W3Mo3Co7 [R3m], +3% uniaxial strain along [0001], other dimensions held
functional: EAM (force field)
energy relative to the unstrained cell: 10.59 meV/atom
uniaxial stress, positive in tension: 8.049 GPa